DFT results

PBE gives ordered In0.6Al0.4P0.4Sb0.6 (Imm2) (remark: doubtful: the gap is so narrow that the bands may be inverted) a directional harmonic mean hole mass ⟨1/m_h*⟩⁻¹ of 0.062 mₑ.